DFT results

(0 1 2)-oriented NbPd3 surface [Pmmn]
functional: r²SCAN
surface energy: 2.06 J/m2

(1 0 1)-oriented Ta2Co2GeSi surface [P-4m2], ISPIN = 1
functional: r²SCAN
remark: may be polar
surface energy: 2.65 J/m2

(10-10)-oriented RaNbO3 surface [P6_3/mmc]
functional: r2SCAN+rVV10
surface energy: 1.20 J/m2

(1 0 0)-oriented orthorhombic scandium tungstate surface
functional: r²SCAN
surface energy: 0.40 J/m2